DFT results

HSE06 + spin-orbit coupling run on Al2Te5 (C2/m), electrons finished: 600 K Seebeck coefficient when doped to 1e+18 carriers per cubic centimeter = -542 μV/K, 600 K Seebeck coefficient when doped to 1e+19 carriers per cubic centimeter = -347 μV/K, 600 K Seebeck coefficient when doped to 1e+20 carriers per cubic centimeter = -173 μV/K, 600 K Seebeck coefficient when doped to 1e+21 carriers per cubic centimeter = -74 μV/K
r2SCAN run on 18H-SiC (P3m1), at 300 K finished: frequency ω at which the normalized cumulative κ_L reaches 50% = 162 cm^-1, frequency ω at which the normalized cumulative κ_L reaches 90% = 346 cm^-1